At the LAK level, Li<sub>7</sub>Sn<sub>2</sub> in Cmmm, No. 65 (after r2SCAN structural relaxation, unit cell with c < a < b) shows a product ρλ of resistivity and mean free path (constant mean free path, along a) of 51.9 ×10⁻¹⁶ Ω m², a product ρλ of resistivity and mean free path (constant mean free path, along b) of 115 ×10⁻¹⁶ Ω m², a product ρλ of resistivity and mean free path (constant mean free path, along c) of 27.1 ×10⁻¹⁶ Ω m² and a product ρλ of resistivity and mean free path (constant mean free path, from the conductivity's mean over directions) of 46.3 ×10⁻¹⁶ Ω m².